Computed values

According to r²SCAN on r²SCAN+rVV10 geometries, a surface Mo atom (bonded to 10 Mo, and to 5 C of the adsorbate; 0.3 Å above the adsorbate-free surface's top heavy atom) beside the adsorbed product of the step C5H5* → C5H4* + H* (earlier: Cp is adsorbed alone) on uncovered (110) face of molybdenum (adsorbate coverage of 0.89 per nm²) (remark: the product may have lower forms) has a Bader charge on Mo in the ground state of 0.43 e and a net Bader charge of the core-ionized molybdenum atom, core-hole charge included of -0.02 e.